Q: What does PBEsol on r2SCAN+rVV10 geometries give for a vacuum-separated Hf0.5Zr0.5O2 (-111) slab containing 6 cation layers and constructed from the monoclinic structure (space group P21/c) (Hf and Zr in alternate planes, bare, doped with 2 La for Hf and 1 O vacancy per 44 Å² cell, dopants in the middle layers) (remark: not checked against measurements)?
A: The solution energy (taking up hexagonal La2O3 and giving off monoclinic HfO2) is 0.893 eV per La and the magnitude of the change on doping in the vacuum-level step is 0.29 eV.

Q: What does r2SCAN on r2SCAN+rVV10 geometries give for a free-standing (101) film of 6 cation layers cut from tetragonal (P42/nmc) HfO2 (indexed on a 3.6 × 3.6 × 5.2 Å cell, 1×2 cell, bare, doped with 2 La for Hf and 1 O vacancy per 89 Å² cell, dopants in the second cation layer) (remark: not checked against measurements; the doped film is only metastable)?
A: The solution energy (taking up hexagonal La2O3 and giving off monoclinic HfO2) is -0.514 eV per La and the change on doping in the vacuum-level step (face near the dopants minus far face) is -0.10 eV.